Calculated properties

With GGA-PBEsol, we obtain for BaBiO2Br [No. 107] a volume of 22 Å^3/atom.